{"compound": "Si on C's site near the interface of SiO2 on the polar faces of 4H-SiC", "system": "1.1 Å into the 4H-SiC from interface 1, the Si face, (0001), of 4H-SiC against SiO2, at a site bonded to 4 Si", "method": "HISS", "remark": "one site in one model; the same calculation in HSE06 missed its lab check", "thermodynamic transition level ε(+2/+1) relative to the 4H-SiC valence band maximum [eV]": 0.10, "thermodynamic transition level ε(+1/0) relative to the 4H-SiC valence band maximum [eV]": 0.30}
{"compound": "Sc-doped polar orthorhombic ZrO2 (Pca2₁) with Sc on 6.25% of cation sites and charge-compensating vacancies on 1.56% of O sites", "system": "(001) film, 0% epitaxial strain, one Zr30Sc2O63 SQS supercell", "method": "GGA-PBEsol", "remark": "not checked against measurements", "mean static relative permittivity at constant strain": 26.1, "film k value (static, out-of-plane, fixed strain)": 28.1, "ε_∞ (mean)": 5.45, "ε_a at fixed strain (static, long axis)": 22.3, "static dielectric constant along b at fixed strain": 28.0, "ε_cc(0) at fixed strain, c being the polar axis": 28.1}
{"compound": "gas-phase reaction Ru(tmm)(CO)2 + HOSiH2OSiH2OH → RuH(OSiH2OSiH2OH)(tmm)(CO)2", "system": "second reactant: a molecular model of a pair of neighbouring silanols; surface modeled: silica; tmm: trimethylenemethane", "method": "ωB97X-D3(BJ)", "entropy of activation at 298 K and 1 bar relative to the separated reactants on the triplet path [J/(mol K)]": -172.7, "vibrational zero-point energy of the triplet transition state relative to that of the isolated reactants [kJ/mol]": -19.3}
{"compound": "the reaction CNC(CH2)NC* → CH2CNC* + CN* on Ni(111)", "method": "RPBE//rev-vdW-DF2", "intrinsic activation energy of the surface step, from the adsorbed reactant [eV]": 1.95}
{"compound": "O(ads) on the Al (111) facet", "system": "oxygen coverage of 2.0 nm⁻², most stable position", "method": "rev-vdW-DF2", "maximum atomic displacement d_max in the host [angstrom]": 0.08, "host-lattice strain energy [eV]": 0.05}
{"compound": "clean MgO(100)", "system": "surface Mg atom (bonded to 5 O, and to O of the adsorbate; 0.1 Å above the adsorbate-free surface's top heavy atom; one of 2 alike) beside reacted acetylacetone (enol) (split into C5H7O2 (on Mg) and H (on O)), adsorbed at an areal density of 0.71/nm²", "method": "r2SCAN ΔSCF on r2SCAN+rVV10 geometries", "remark": "its calibration, in a metal, may not carry over; other products may be lower", "BE(Mg 2p3/2) relative to E_vac of the surface prior to adsorption (single-line experimental calibration) [eV]": 53.67}
{"compound": "β-Si3N4(0001) with 6.0 NH2 and 6.0 NH per nm²", "system": "reaction N-SiH2(NEt2)* + NH2 → N-SiH(NEt2)* + NH3 (hydrogen abstraction by a radical; following N-H* + SiH2(NEt2)2 → N-SiH2(NEt2)* + HNEt2; the grafted Si is bonded to one NH of the surface), 1.50 nm² cell", "method": "r2SCAN+rVV10", "remark": "not checked against measurements", "reaction energy with reactants and products at infinite separation [eV]": -0.83, "reaction energy ΔE_r before product desorption, referenced to the separated reactants [eV]": -1.17, "energy of desorption of the volatile reaction product [eV]": 0.33}
{"compound": "gaseous MnCpF⁺", "system": "cation of: (cyclopentadienyl)fluoromanganese", "method": "ωB97M-V//ωB97X-D3(BJ)", "GS spin multiplicity": 5}
{"compound": "reaction Si3H8* + Br* → SiH3SiH2SiH2* + HBr* on Si-terminated TaSi2(10-12)", "method": "optB88-vdW//rev-vdW-DF2", "remark": "the same calculation in rev-vdW-DF2 missed its lab check", "E_a relative to separately adsorbed reactants [eV]": 1.51}
{"compound": "amorphous InGaZnO4 of low density (4.75 g/cm³)", "system": "O atom (of a hydroxyl; neighbours Zn at 2.05 Å (which has 5 O), In at 2.21 Å (5 O), In at 2.37 Å (6 O); H at 0.981 Å; 0.98 Å from the defect) at interstitial H (charge +1; as a hydroxyl; nearest metals In at 2.6 Å, In at 2.6 Å, Zn at 2.8 Å, In at 2.8 Å and Zn at 3.0 Å)", "method": "r²SCAN", "remark": "such values missed their lab check; a learned potential made the glass", "NQCC C_Q for ¹⁷O [MHz]": -6.38, "electric field gradient asymmetry parameter": 0.61}
{"compound": "gaseous VCl3(SH)", "system": "name: trichloro(sulfanyl)vanadium", "method": "binary-encounter-Bethe (BEB) theory on Hartree-Fock orbitals with an ωB97M-V threshold", "remark": "not checked against measurements; its ionization threshold is unsure; Hartree-Fock's electronic state may differ from DFT's", "electron-impact ionisation rate coefficient for Maxwellian electrons at kT = 2 eV [m³/s]": 2.5e-16, "electron-impact ionisation rate coefficient for Maxwellian electrons at kT = 3 eV [m³/s]": 2.4e-15, "electron-impact ionisation rate coefficient for Maxwellian electrons at kT = 5 eV [m³/s]": 1.8e-14, "electron-impact ionisation rate coefficient for Maxwellian electrons at kT = 10 eV [m³/s]": 1e-13}
{"compound": "gaseous N2H2", "system": "name: diazene", "method": "ωB97X-D3(BJ)", "R_N–H [angstrom]": 1.032, "internuclear separation R(N–N) [angstrom]": 1.233}
{"compound": "α-cristobalite SiO2(101) with 4.9 single silanols per nm²", "system": "reaction O-HfBr3* + H2O + H2O → O-HfBr2(OH)* + HBr + H2O (co-reactant's ligand exchange; following O-H* + HfBr4 → O-HfBr3* + HBr; the grafted Hf is bonded to one O and one OH of the surface), 1.63 nm² cell", "method": "ωB97M-V//r2SCAN+rVV10", "remark": "r2SCAN+rVV10 missed its lab check on barriers; a lower path may exist; the products lie above the transition state; the saddle covers only part of the step", "activation energy with respect to the adsorbed reactant [eV]": 1.37, "E_TS relative to separated reactants [eV]": -0.42, "overall activation energy, largest rise from any state to a later one, with desorption included [eV]": 2.01}
{"compound": "rutile-type TiO2 with 3 Ge substituted for Ti per 8 formula units", "system": "SQS, no configurational averaging, zero stress, space group: C2/m", "method": "r2SCAN+rVV10", "remark": "not checked against measurements", "effective CN of Ge atoms": 6, "max. Ge displacement from ideal site [angstrom]": 0.04, "max. O displacement from ideal site [angstrom]": 0.08}
{"compound": "gaseous Bi(SH)3", "system": "name: tris(sulfanyl)bismuth", "method": "B2GP-PLYP-D3(BJ)//ωB97X-D3(BJ)", "remark": "not checked against measurements", "vertical ionisation energy (VIE) [eV]": 8.99, "AIE [eV]": 8.46, "EA (vertical) [eV]": 0.69, "electron affinity (adiabatic) [eV]": 1.47, "anion vertical detachment energy [eV]": 2.79}
{"compound": "4H-silicon carbide", "space_group": "P63mc, No. 186", "system": "Co incorporated on the C sublattice, lattice site of multiplicity 2 and Wyckoff letter a, bonded to 4 Si, bond lengths averaging 1.89 Å", "method": "r²SCAN", "r_min(Co–C), charge state q = +2 [angstrom]": 2.10, "distance of the Co atom from the lattice site, charge +2 [angstrom]": 1.37, "r_min(Co–Si), charge state q = +1 [angstrom]": 2.06, "distance of the Co atom from the lattice site, charge +1 [angstrom]": 1.20, "r_min(Co–C), charge state q = 0 [angstrom]": 2.07, "distance of the Co atom from the lattice site, charge 0 [angstrom]": 1.61}